CHCHCHC(CH)CHC* + O* → CCHCHC(CH)CHC* + OH* on Ru(0001) | r²SCAN+rVV10//rev-vdW-DF2 (remark: not checked against measurements) | ΔEr (each adsorbed species calculated separately) 0.43 eV
bond scission of adsorbed MoO2Cl2 that gives MoOCl2* and O* on molybdenum (110) | r²SCAN+rVV10//rev-vdW-DF2 (remark: this method puts whole depositions too far uphill) | ΔEr (each adsorbed species calculated separately) -0.31 eV